r²SCAN shifted to the HSE06 gap run on WSrBa2N4 (Pmn2_1, No. 31) finished: RI (long-wavelength limit) = 2.26, high-frequency dielectric constant ε∞ = 5.12, real part of the complex refractive index at 589 nm = 2.39, zero-frequency electronic birefringence Δn(0) = 0.029, birefringence value (Δn) at λ = 589 nm = 0.043, optical absorption edge at 1 μm⁻¹ (direct transitions only) = 3.02 eV